DFT results

orthorhombic AgAu2In3SrY2 (space group Amm2, #38) by r2SCAN => bandwidth of hyperbolic dispersion 0.00 eV, average interband ε₂ between 800 and 2500 nm 35
tetragonal ordered SrNi2Sn0.5Ge1.5 (space group P-4m2, #115) by r2SCAN => bandwidth of hyperbolic dispersion 0.00 eV, average interband ε₂ between 800 and 2500 nm 38
Ba2Pd2Zn (space group C2/c) by r2SCAN => bandwidth of hyperbolic dispersion 0.00 eV, average interband ε₂ between 800 and 2500 nm 28
YCu8In3 (space group R3m) by r2SCAN => bandwidth of hyperbolic dispersion 0.00 eV, average interband ε₂ between 800 and 2500 nm 63
tetragonal AgCa2Ge4Pd3 (space group P-4m2, #115) by r2SCAN => bandwidth of hyperbolic dispersion 0.00 eV, average interband ε₂ between 800 and 2500 nm 37
orthorhombic Ca2InMg (space group Cmcm, #63) by r2SCAN => bandwidth of hyperbolic dispersion 0.00 eV, average interband ε₂ between 800 and 2500 nm 43
orthorhombic LaNi2Y (space group Pmc21, #26) by r2SCAN => bandwidth of hyperbolic dispersion 0.00 eV, average interband ε₂ between 800 and 2500 nm 40
tetragonal InPt2Zn (space group P4/mmm, #123) by r2SCAN => bandwidth of hyperbolic dispersion 0.00 eV, average interband ε₂ between 800 and 2500 nm 23
Mg9InAl2 (space group P4/mmm) by r2SCAN => bandwidth of hyperbolic dispersion 0.00 eV, average interband ε₂ between 800 and 2500 nm 50
orthorhombic LaNi4Pd (space group Cmmm, #65) by r2SCAN => bandwidth of hyperbolic dispersion 0.00 eV, average interband ε₂ between 800 and 2500 nm 39
orthorhombic Mg2NiSc (space group Cmcm, #63) by r2SCAN => bandwidth of hyperbolic dispersion 0.00 eV, average interband ε₂ between 800 and 2500 nm 35
ScNi2Cu (space group I4/mmm) by r2SCAN => bandwidth of hyperbolic dispersion 0.00 eV, average interband ε₂ between 800 and 2500 nm 35
SrIrGa6 (space group P4/mmm) by r2SCAN => bandwidth of hyperbolic dispersion 0.00 eV, average interband ε₂ between 800 and 2500 nm 41
Mg5Al9 (space group R-3m) by r2SCAN => bandwidth of hyperbolic dispersion 0.00 eV, average interband ε₂ between 800 and 2500 nm 97
Ca6Pt5Au (space group Immm) by r2SCAN => bandwidth of hyperbolic dispersion 0.00 eV, average interband ε₂ between 800 and 2500 nm 35
hexagonal LaSc2Zn6 (space group P6/mmm, #191) by r2SCAN => bandwidth of hyperbolic dispersion 0.00 eV, average interband ε₂ between 800 and 2500 nm 38